Computed values

* SrCd$_2$As$_2$ in P-3m1, No. 164: r²SCAN+rVV10 formation energy -0.78 eV per atom
* Cu2CdSiTe2S2 in C2: HSE06+D3 volume 22.4 Å³ per atom
* rhombohedral bismuth(III) telluride in R-3m, No. 166: r²SCAN+rVV10 magnetic moment 0.00 μB per atom
* Sr$_2$CoN$_2$ in I4/mmm, No. 139: r2SCAN shear modulus 42 GPa, Young's modulus 106 GPa
* Sr3N2 in Ia-3: derived from DFT (r²SCAN) band gap of the r2SCAN run from which G0W0 starts 0.71 eV
* CdSb$_2$O$_6$ in P-31m, No. 162: G0W0 from r²SCAN least direct gap by G0W0 from r2SCAN 4.35 eV, excess of the least direct gap over the band gap by G0W0 from r2SCAN 0.30 eV
* Ti$_2$BC in Cmcm, No. 63: r2SCAN formation energy -0.95 eV per atom
* GeSi$_7$ (012) in P1, No. 1: r2SCAN (remark: may be polar) surface energy 1.54 J/m²
* Ta$_3$B$_2$ in P4/mbm, No. 127: r2SCAN density 14.92 g/cm³, energy above competing phases -32 meV/atom, cohesive energy 7.99 eV/atom, states at Fermi level 0.24 per eV per atom; vs experiment: density = 14.923 g/cm³ (X-ray density)
* Cu$_4$Mo$_5$O$_{17}$ in P-1, No. 2: r2SCAN density 5.35 g/cm³, energy above competing phases 1 meV/atom, cohesive energy 5.26 eV/atom
* MgTi5Ga3 in P63/mcm: r2SCAN volume 16.2 Å³ per atom
* alpha-sodium metaaluminate in R-3m, No. 166: r2SCAN shear modulus 107 GPa, Young's modulus 260 GPa